Calculated properties

compound & case & theory & remark & core-level C 1s binding energy (from the vacuum level of the adsorbate-free surface, calibrated to one measured line) [eV] \\
\hline
clean Cu$_2$O(111) surface & C atom (in C3H9Si; bonded to 3 H and Si; one of 2 alike) of reacted SiMe3Cl (split into C3H9Si (on Cu and O) and Cl (on Cu)), surface coverage 0.81 nm⁻² & r2SCAN ΔSCF on r2SCAN+rVV10 geometries & its lab check passed, but had no case like this; another termination may be more stable; the surface is metastable, as it has a lower form; includes a rearrangement of the slab; other products may be lower & 289.17 \\
bare Si0.5Ge0.5(100), with buckled dimers (p(2×2)) & C atom (in C8H13Pt; bonded to H, 2 C and Pt) of reacted Pt(MeCp)Me3 (split into C8H13Pt (on Ge and Si) and CH3 (on Si)), coverage 0.82 per nm² & r2SCAN ΔSCF on r2SCAN+rVV10 geometries & its lab check passed, but had no case like this; one random arrangement of the alloy; other products may be lower; less sure, as electrons probably drifted into a level that the hole pulls down & 289.28 \\
bare monoclinic ZrO2(-111) & C atom (bonded to H and 2 C; one of 4 alike) of intact adsorbed benzotriazole, coverage 0.75 per nm² & PBEsol ΔSCF on r2SCAN+rVV10 geometries & its lab check passed, but had no case like this & 290.83 \\
bare (110)-oriented surface of rutile-structured TiO$_2$ & C atom (in C6H14N; bonded to H, N and 2 C; one of 2 alike) of the adsorbed product of the step SiH3(NiPr2) → SiH3* + NiPr2*, surface coverage 0.87 nm⁻² & HSE06 ΔSCF on r2SCAN+rVV10 geometries & its lab check passed, but had no case like this; the product may have lower forms & 291.29 \\
pristine p(2×2)-reconstructed Ge(100) with buckled dimers & C atom (bonded to 2 H, C and Ga; C-C 1.52 Å, C-Ga 2.07 Å) of intact adsorbed GaEt3, surface coverage 0.78 nm⁻² & HSE06 ΔSCF on r2SCAN+rVV10 geometries & its lab check passed, but had no case like this; at best metastable, as a reacted form is lower & 288.14 \\
non-crystalline SiO$_2$ carrying 4.1 fluorine atoms per nm² of surface & C atom (bonded to 3 H and N; one of 2 alike) of intact adsorbed 1,3-dimethylimidazol-2-ylidene, surface coverage 0.69 nm⁻² & PBEsol ΔSCF on r2SCAN+rVV10 geometries & its lab check passed, but had no case like this; one small patch, and a learned potential made the glass; the surface is metastable, as it has a lower form & 292.21 \\
OH/H-terminated Si(100)-(2×1) (one of each per dimer, all OH on the same side of the dimer row) & C atom (in CH2O; bonded to 2 H and O, and to Si of the surface) of reacted HCHO (inserted into a surface Si-Si bond), surface coverage 0.85 nm⁻² & PBEsol ΔSCF on r2SCAN+rVV10 geometries & the surface is metastable, as it has a lower form; other products may be lower & 290.16 \\
hydroxylated ($\bar{1}$11) surface of monoclinic HfO$_2$ (2.3 terminal OH/nm², 2.3 bridging OH/nm², 2.3 H$_2$O/nm²) & C atom (bonded to H, O and 2 C) of intact adsorbed iPrOH, surface coverage 0.76 nm⁻² & HSE06 ΔSCF on r2SCAN+rVV10 geometries & its lab check passed, but had no case like this & 291.97 \\